Pb₃GeO₅ in P4̄3m, cubic was studied in AK13 (remark: doubtful), where its directionally averaged hole effective mass (harmonic mean) equals 0.823 m0.
alpha-silver gallium oxide (+1.5% equibiaxial strain in (0001)) was studied in DFT-PBEsol, where its directionally averaged hole effective mass (harmonic mean) equals 0.779 m0, its total energy per atom referenced to zero strain equals 4.480 meV per atom and its average in-plane normal stress (+ tensile, − compressive) equals 4.217 GPa.
Within DFT-PBEsol, BaSc₂S₄O₁₂ in P1̄, triclinic (lattice parameters set to BaSc₂Se₄O₁₂ values) is found to have a directionally averaged hole effective mass (harmonic mean) of 1.783 m0.
Within GLLB-SC, MgHCl in P6₃/mmc, hexagonal is found to have a directionally averaged hole effective mass (harmonic mean) of 1.112 m0.
Within DFT-PBEsol, Mg₂Zn₃Se₅ (magnesium zinc selenide) in Imm2, orthorhombic is found to have a directionally averaged hole effective mass (harmonic mean) of 0.348 m0.
Within mBJ, Na₂NiO₂ (sodium nickel oxide) in Immm, orthorhombic (-1.5% equibiaxial strain in (100)) (remark: doubtful) is found to have a directionally averaged hole effective mass (harmonic mean) of 4.243 m0.
C₈H₁₀N₂ in P2₁/c, monoclinic (at 8 GPa) was studied in non-SCC DFTB+LJ (tight binding), where its directionally averaged hole effective mass (harmonic mean) equals 2.349 m0.
KSnH (potassium tin hydride) in P2₁/m, monoclinic was studied in vdW-DF, where its directionally averaged hole effective mass (harmonic mean) equals 0.364 m0.
Within DFT-r2SCAN, Li4HF3 in Pm-3m (+1.5% uniaxial strain along [111], other dimensions held) (remark: doubtful: the differences between the cells may be largely numerical noise or rounding) is found to have a directionally averaged hole effective mass (harmonic mean) of 2.079 m0.
Cd2Zn3SSe4 in R3m was studied in PBEsol+D3(BJ), where its directionally averaged hole effective mass (harmonic mean) equals 0.312 m0.
SrHgGeSe₄ in Ama2, orthorhombic (at 2 GPa) was studied in HLE16, where its directionally averaged hole effective mass (harmonic mean) equals 0.815 m0.
MgIn₂HfO₆ (magnesium indium hafnium oxide) in R3̄, rhombohedral (-1.5% [11̄00] uniaxial strain) was studied in DFT-r2SCAN (remark: doubtful), where its directionally averaged hole effective mass (harmonic mean) equals 1.634 m0.
Zn₂Si₂PSb₂As in P1, triclinic (ordered P1 structure with 50% unlike-atom pairs) was studied in rMS-RPBEl, where its directionally averaged hole effective mass (harmonic mean) equals 0.181 m0.
Within GLLB-SC, Pb₂CaB₂Se₆ in C2/m, monoclinic is found to have a directionally averaged hole effective mass (harmonic mean) of 0.845 m0.
Within TASK, Li₂TiBr₆ (lithium titanium bromide) in P3̄1m, trigonal is found to have a directionally averaged hole effective mass (harmonic mean) of 1.060 m0.
Within DFT-r2SCAN, MgCd₂HgSe₄ (magnesium cadmium mercury selenide) in P3m1, trigonal is found to have a directionally averaged hole effective mass (harmonic mean) of 0.245 m0, a G_VRH of 15.04 GPa, a Young's modulus E in the Hill approximation of 41.07 GPa, an elastic stiffness c11 of 72.02 GPa and an elastic stiffness c12 of 43.53 GPa.
Within LAK, AlB₂N₂As in Fmm2, orthorhombic is found to have a directionally averaged hole effective mass (harmonic mean) of 0.653 m0.
MgCd₂Te₃ (magnesium cadmium telluride) in C2, monoclinic (+4.5% shear deformation between [100] and [010]) was studied in TASK, where its directionally averaged hole effective mass (harmonic mean) equals 0.430 m0.
Within DFT (LDA), magnesium metaborate in I4/m, tetragonal (remark: doubtful) is found to have a directionally averaged hole effective mass (harmonic mean) of 3.659 m0.
Within DFT-PBEsol, InSbF6 in R-3 (on the lattice of InAsF6) (remark: doubtful) is found to have a directionally averaged hole effective mass (harmonic mean) of 4.234 m0.
C2H6N10O2 in P-1 was studied in optB86b-vdW (remark: doubtful), where its directionally averaged hole effective mass (harmonic mean) equals 5.927 m0.
Within DFT (LDA), titanium nitride bromide in R3̄m, rhombohedral (+0.75% equibiaxial strain in (0001)) is found to have a directionally averaged hole effective mass (harmonic mean) of 0.838 m0, a total energy per atom referenced to zero strain of 1.364 meV per atom and an average in-plane normal stress (+ tensile, − compressive) of 1.854 GPa.
C6H4BCl3N2Se in C2/m (at 3 GPa) was studied in r2SCAN+rVV10 (remark: doubtful), where its directionally averaged hole effective mass (harmonic mean) equals 1.791 m0.
SrMgYTaO6 in F-43m was studied in DFT-r2SCAN, where its directionally averaged hole effective mass (harmonic mean) equals 1.130 m0.
Cd₅SeTe₄ in I4̄, tetragonal (+2.25% shear deformation between [110] and [001]) was studied in DFT-r2SCAN, where its directionally averaged hole effective mass (harmonic mean) equals 0.230 m0, its total energy per atom referenced to zero strain equals 1.114 meV per atom and its shear stress equals 0.458 GPa.
Within DFT (LDA), MgIn₂Se₂Te₂ in C2, monoclinic (-2.4% equibiaxial strain in (001)) is found to have a directionally averaged hole effective mass (harmonic mean) of 0.215 m0.
cubic pyrochlore calcium pyrotantalate (-1% equibiaxial strain in (001)) was studied in DFT-PBEsol, where its directionally averaged hole effective mass (harmonic mean) equals 1.565 m0, its total energy per atom referenced to zero strain equals 2.744 meV per atom and its average in-plane normal stress (+ tensile, − compressive) equals -3.128 GPa.
demicheleite-(Br) (bismuth sulfide bromide) (+1.2% equibiaxial strain in (010)) was studied in rev-vdW-DF2 (remark: doubtful), where its directionally averaged hole effective mass (harmonic mean) equals 1.029 m0.
Within DFT-r2SCAN, GeSi₇ in Cm, monoclinic (-1.6% equibiaxial strain in (010)) is found to have a directionally averaged hole effective mass (harmonic mean) of 0.228 m0, a total energy per atom referenced to zero strain of 7.308 meV per atom and an average in-plane normal stress (+ tensile, − compressive) of -3.606 GPa.
Na₂Ba₂UO₂S₄ in P1̄, triclinic (+3.6% [001] uniaxial strain) was studied in r2SCAN+D3(BJ), where its directionally averaged hole effective mass (harmonic mean) equals 1.461 m0, its total energy per atom referenced to zero strain equals 3.759 meV per atom and its σ_uniaxial (tensile > 0) equals 1.511 GPa.
Zn₂Pb₅S₅Se₂ in Cm, monoclinic was studied in DFT-PBEsol, where its directionally averaged hole effective mass (harmonic mean) equals 0.561 m0.
Cu₆V₂S₄TeSe₃ in Cm, monoclinic was studied in DFT-r2SCAN, where its directionally averaged hole effective mass (harmonic mean) equals 0.575 m0.